Simulation summary

Formula	Symmetry	System	Method	Remark	Result
elementary step C2H6_ad → 2 CH3_ad on Al-terminated Ni2Al3(10-11)	-	-	harmonic transition-state theory on rev-vdW-DF2	this method missed its lab check on barriers	log10 of the forward rate constant in s⁻¹ (200 °C) -9.9; log10 of the forward rate constant in s⁻¹ (300 °C) -5.9; log10 of the forward rate constant in s⁻¹ (400 °C) -3.1; log10 of the backward rate constant in s⁻¹ (300 °C, per site at unit coverages) -13.5; log10 of the reaction probability per collision from the gas (300 °C) -17.7
Ag atom inserted into amorphous AlN	-	total cell charge +1, mean over cells of the lowest-energy site	r2SCAN	this method missed its lab check; a learned potential made the glass	distance from Ag to its nearest atom 2.22 Å
monoclinic HfO2	P21/c	pair made of niobium on the hafnium site and magnesium on the hafnium site, ground-state structure at each charge state q	DD-r2SCAN	the pair may not be bound; its two charges lie on unlike sites or axes; not checked against measurements	transition level above valence band (-2/-3) 5.45 eV; pressure coefficient of the transition level's height above the valence band (-2/-3) 34 meV/GPa; pressure coefficient of the transition level's depth below the conduction band (-2/-3) -26 meV/GPa
InGaZnO4	P2/m	Tc on Ga's site, Ga and Zn ordered in rows, charge +1, spin 3/2, about Cs symmetry, nucleus: Zn with 4 O at 1.96 to 2.02 Å, 3.41 Å from the atom with the most spin, mean of 2 alike	PBEsol on HSE06 geometries	the isotropic part lacks core polarization	isotropic ⁶⁷Zn hyperfine coupling a 7.49 MHz; axial ⁶⁷Zn hyperfine coupling b (A∥ = a + 2b) 0.37 MHz
hexagonal Ti2AlN	P63/mmc	lithium on the titanium site	r2SCAN	not checked against measurements	solution energy (against bulk Li and bulk Ti) 1.87 eV
HfZrO4	Pc	pair made of hydrogen in an interstitial position and yttrium on the hafnium site, polar orthorhombic phase, Hf and Zr in alternate (001) planes, charge +1, spin 1/2, about C1 symmetry, nucleus: O with 2 Zr at 2.11 to 2.16 Å, 1 O at 2.34 Å and 1 Y at 2.38 Å, with the most spin	HSE06	-	principal ¹⁷O hyperfine value (smallest in size) 42.9 MHz; principal ¹⁷O hyperfine value (middle in size) 44.3 MHz; principal ¹⁷O hyperfine value (largest in size) -242 MHz; core-polarization part of the isotropic ¹⁷O hyperfine coupling 81.8 MHz
amorphous In-Ga-Zn-O (In:Ga:Zn = 1:2:1)	-	In atom (bonded to 6 O at 2.10 to 2.39 Å), melt-quench model no. 8, without defects	r2SCAN with semicore states	such values missed their lab check, which had only other elements; a learned potential made the glass	quadrupole coupling C_Q of ¹¹⁵In -127 MHz
α-cristobalite SiO2(101) with 4.9 single silanols per nm²	-	band of the antisymmetric N-C stretch of CH2 bonded to C and N (mixed with the rock of CH3 bonded to C; one mode per cell) at the reacting site after the step O-H* + SiMe3(NEt2) → O-SiMe2(NEt2)* + CH4, 1.6 nm² cell	r2SCAN+rVV10	not checked against measurements; the product may have lower forms	infrared intensity (per cell, field normal to the surface) 1.0 km/mol
oxygen interstitial defect in amorphous In-Ga-Zn oxide of metal composition In:Ga:Zn = 1:3:2	-	at a site where it rests at charge 0 as a peroxide ion, with O bonded to Ga at 1.88 Å, Zn at 2.05 Å, and O bonded to Zn at 2.13 Å, In at 2.21 Å, Fermi level at the conduction band minimum, against ½O2	DD-PBE0	a learned potential made the glass; not checked against measurements, and a related check on crystals missed; one site in one model; includes a lasting rearrangement of the glass	formation energy (charge 0) 0.88 eV; formation energy (charge -2) -2.30 eV
RhSi	P213	added Si atom, having taken the site of one Rh, which it pushed off	r2SCAN + defect scattering theory	not checked against measurements; only the initial slope, as a whole at.% may add far less; may not be converged with the cell's size; a host atom left its site as it relaxed	residual resistivity in the dilute limit 668 μΩ cm per at.%
metathesis reaction TaH3Cl2 + SiH4 → TaH4Cl + SiH3Cl in the gas phase	-	-	ωB97X-D3(BJ)	-	activation entropy at 298 K and 1 bar (from separated reactants, singlet path) -160.5 J/(mol K); zero-point contribution to the activation enthalpy (from separated reactants, singlet path) 14.5 kJ/mol
ZnO	-	pair made of a vacant oxygen site and magnesium on the zinc site, spin magnetic moments of 0 and 1 μB in charge states +2 and +1, respectively	r2SCAN + one-dimensional multiphonon theory with HSE06 coupling	one charge is never the lowest (negative U); the pair isn't bound at some charges; from an extrapolated curve; such values missed their lab check badly, and real capture can be far faster	direct multiphonon capture cross-section at 300 K (electron capture at charge +2) 4.3e-14 cm²
gas-phase dissociative electron attachment e⁻ + Ru(CO)2(tBu-dad) → Ru(CO)(tBu-dad)⁻ + CO	-	tBu-dad: 1,4-di-tert-butyl-1,4-diazabutadiene	B2GP-PLYP-D3(BJ)//ωB97X-D3(BJ)	not checked against measurements; a ground state's spin is unsure	thermochemical threshold energy at 0 K 1.00 eV
sapphire (Al2O3)	-	pair made of silicon on the aluminum site and magnesium on the aluminum site, charge +1, spin 1/2, about C1 symmetry, nucleus: Al with 6 O at 1.83 to 1.98 Å, 1.87 Å from the atom with the most spin	DD-PBE0 on HSE06 geometries	-	quadrupole coupling eQVzz/h of ²⁷Al -2.41 MHz; net spin on the atom (in its Voronoi cell) -0.009 electrons
amorphous In-Ga-Zn-O (In:Ga:Zn = 2:3:1)	-	O atom (bonded to 2 In, 1 Ga and 1 Zn; 2.71 Å from the defect) at an O vacancy (charge 0; the missing O was bonded to 1 In, 1 Ga and 1 Zn; nearest metals In at 1.8 Å, Ga at 2.0 Å, Zn at 2.2 Å, In at 3.3 Å and In at 3.5 Å)	r2SCAN	such values missed their lab check; a learned potential made the glass; includes a lasting rearrangement of the glass	quadrupole coupling C_Q of ¹⁷O -1.87 MHz; field-gradient asymmetry η 0.87
CdTe	-	bismuth on the cadmium site	r2SCAN+rVV10	-	Bader charge of the Bi atom (defect charge +1) 0.80 e
Si	-	pair made of a substitutional tin atom and a substitutional selenium atom, charge +1, spin 1/2, about C3v symmetry, nucleus: Si with 3 Si at 2.34 Å and 1 Se at 2.51 Å, with the most spin, mean of 3 alike	DD-PBE0 on HSE06 geometries	probably depends on the cell's size; the isotropic part lacks core polarization	isotropic ²⁹Si hyperfine coupling a -21.0 MHz; axial ²⁹Si hyperfine coupling b (A∥ = a + 2b) -13.1 MHz
fluorinated MgO(111) (13.1 nm⁻² bridging F) after adsorption of 8.7 nm⁻² HF	-	0.92 nm² supercell	r2SCAN+rVV10	a rebuilt layer, which a real surface needn't reach; from a provisional projection	mean ICOHP of the intact back bonds to Mg before the modification (lifted surface O bonded to 1 H of the added atoms) -1.30 eV; mean ICOHP of the intact back bonds to Mg after the modification (lifted surface O bonded to 1 H of the added atoms) -1.71 eV
β-Ga2O3	-	pair made of zinc on the gallium site and magnesium on the gallium site, charge 0, spin 1, on the Ga site with 4 O at a mean 1.84 Å and the Ga site with 6 O at a mean 2.00 Å, about C1 symmetry, nucleus: O with 2 Ga at 1.90 to 2.06 Å and 1 Zn at 2.01 Å, 3.15 Å from the atom with the most spin	DD-PBE0 on HSE06 geometries	the ground state is unsure	isotropic ¹⁷O hyperfine coupling a -33.7 MHz; axial ¹⁷O hyperfine coupling b (A∥ = a + 2b) -57.9 MHz; quadrupole coupling eQVzz/h of ¹⁷O -10.4 MHz; net spin on the atom (in its Voronoi cell) 0.745 electrons
vacant O site near the boundary between HfO2 and GaN(0001)	-	4.8 Å into the amorphous HfO2 from interface 1, the Ga face, (0001), of GaN against HfO2, total charge +1, reaction: H in the O vacancy → the vacancy + H on a nearby anion	r2SCAN + transition-state theory with a kT/h prefactor	one path at one site in one model; a higher saddle may be missing; not checked against measurements	log10 of the zero-point-corrected forward rate per second (at 125 °C) -22.3; log10 of the zero-point-corrected forward rate per second (at 400 °C) -7.7; log10 of the zero-point-corrected reverse rate per second (at 125 °C) 6.1; log10 of the zero-point-corrected reverse rate per second (at 400 °C) 9.1
reaction Si3H8* → SiH3SiH2* + SiH3* on Si-terminated CoSi2(111) whose surface already holds 1.8 PF3 per nm²	-	supercell area of 1.12 nm²	r2SCAN+rVV10//rev-vdW-DF2	the same calculation in rev-vdW-DF2 missed its lab check on clean surfaces' barriers	activation barrier from the adsorbed reactant 0.81 eV; energy of the transition state relative to the gas-phase reactant 0.23 eV; energy of the transition state less that on the clean surface, both relative to the gas 0.00 eV
SiO2/GaN stack with interfaces on the polar GaN faces	-	O atom (bonded to 2 Si at 1.60 to 1.62 Å with an angle of 153°; 3.3 Å from the defect's centre; 3.0 Å into the amorphous SiO2 from the interface at the Ga face (0001) of GaN) at a Ga dangling bond (backed by three N) with added F (charge 0; at the interface at the Ga face (0001) of GaN) in a stack	r2SCAN ΔSCF on HSE06 geometries	atoms' shifts narrowly missed their lab check; one small model of the interface	core-level O 1s binding-energy shift (relative to the same atom without the defect) -0.21 eV
trigonal YOF	-	phosphorus on the oxygen site	DD-RSH-CAM	this method missed its lab check	highest stable charge 7 e
monoclinic HfO2(001) slab supported on non-crystalline SiO2	-	regular Si atom (as a self-trapping site) (charge +2; 0.6 Å into the amorphous SiO2 from the interface; nearest its centre are Si at 0.0 Å, O at 1.6 Å and O at 1.6 Å) in a stack	PBEsol on HSE06 geometries	atoms' shifts narrowly missed their lab check; one small model of the interface	initial-state Si 2p binding-energy shift caused by the defect (one atom 0.0 Å from the defect's centre) 1.34 eV; initial-state O 1s binding-energy shift caused by the defect (one atom 1.6 Å from the defect's centre, the 3rd highest in value of 3 sorts there) 0.75 eV; initial-state O 1s binding-energy shift caused by the defect (one atom 1.6 Å from the defect's centre, the 2nd highest in value of 3 sorts there) 0.82 eV; initial-state O 1s binding-energy shift caused by the defect (one atom 1.6 Å from the defect's centre, the highest in value of 3 sorts there) 0.91 eV; initial-state O 1s binding-energy shift caused by the defect (one atom 1.7 Å from the defect's centre) 3.80 eV; initial-state O 1s binding-energy shift caused by the defect (one atom 2.7 Å from the defect's centre) 3.59 eV
excess hydrogen atom in a-Ru70Ta30	-	in one cell, at the highest saddle of the easiest endless path, with nearby atoms Ru 1.68, Ta 1.93, Ta 1.94 Å away	r2SCAN	a learned potential made the glass	imaginary vibrational frequency of H in the fixed host (lowest of three modes) 544 cm⁻¹; vibrational frequency of H in the fixed host (middle of three modes) 1346 cm⁻¹; vibrational frequency of H in the fixed host (highest of three modes) 1754 cm⁻¹
2H-MoS2 (P63/mmc) with Te on 2.08% of the S sites (7.7×10²⁰ cm⁻³)	-	bulk layered crystal, periodic array of neutral dopants, at the undoped r2SCAN+rVV10 lattice, no spin-orbit coupling	LAK on r2SCAN+rVV10 geometries	not checked against measurements	energy of the conduction valley at K relative to the band edge (undoped host) 0.039 eV; change on doping in the energy of the conduction valley at K relative to the band edge 0.052 eV
bixbyite In2O3	Ia-3	Ge on In's site next to Zn on In's site, charge +1, spin 1/2, on the In site with 6 O at a mean 2.18 Å and the In site with 6 O at a mean 2.19 Å, about C1 symmetry, nucleus: In with 6 O at 2.14 to 2.26 Å, 4.71 Å from the atom with the most spin	HSE06	a lower, rearranged state exists	quadrupole coupling eQVzz/h of ¹¹⁵In 94.3 MHz; field-gradient asymmetry η 0.72; net spin on the atom (in its Voronoi cell) -0.001 electrons; net s spin on the atom (in its PAW sphere) -0.004 electrons; net d spin on the atom (in its PAW sphere) 0.004 electrons
the reaction CH3CH2I* → CH3CHI* + H* on Ru(0001) precovered with 2.0 CH2CHCHCH2 per nm²	-	1.02 nm² cell	optB88-vdW//rev-vdW-DF2	not checked against measurements; an adsorbed state may be short-lived	reaction energy (each species adsorbed separately) 1.50 eV
a-InGaO (In:Ga = 2:1)	-	O atom (bonded to 2 In and 1 Ga; 2.78 Å from the defect) at an O vacancy holding one H (charge -1; as H on metal; the missing O was bonded to 1 In and 2 Ga; nearest metals Ga at 1.8 Å, Ga at 2.0 Å, In at 2.4 Å, Ga at 2.8 Å and In at 3.1 Å)	HSE06 on r2SCAN geometries	such values missed their lab check; a learned potential made the glass; it may ionize in a larger cell; metals trap two of the electrons, and in HSE06 such forms are almost never as stable as charge +1	quadrupole coupling C_Q of ¹⁷O 5.68 MHz
reactant complex of the gas-phase ligand exchange Rh(C2H4)2(acac) + AlCl3 → Rh(C2H4)2Cl + Al(acac)Cl2	-	singlet; acac: acetylacetonate	ωB97X-D3(BJ)	-	entropy at 298 K and 1 bar relative to the separated reactants -161.6 J/(mol K); total Hirshfeld charge on the first reactant's atoms 0.32 e
monoclinic HfO2(010) between Mo(110) electrodes with 5.6 more O per nm²	-	Hf atom (bonded to 6 O at 2.04 to 2.23 Å; 2.1 Å from the defect's centre; 3.2 Å into the monoclinic HfO2(010) from the electrode's outer plane) at an O vacancy (4.4 Å into the monoclinic HfO2(010) from the electrode's outer plane) in a stack	r2SCAN ΔSCF	atoms' shifts narrowly missed their lab check; one small model of the interface; the oxide's binding energies are probably too high	difference of the Hf 4f binding energy from that of gaseous HfF4 (the solid's counted from the Fermi level, and the gas's from the vacuum level) -9.36 eV
a layer of atomic N on the Si/Ti-terminated C54-TiSi2(131) surface	-	axes a < b < c, 5.4 N atoms/nm²	RPBE on rescaled rev-vdW-DF2 geometries	the same calculation in rev-vdW-DF2 missed its lab check on pure metals	mean adsorption energy per N atom (N taken from gaseous NH3 minus 3/2 H2, negative if exothermic) -0.06 eV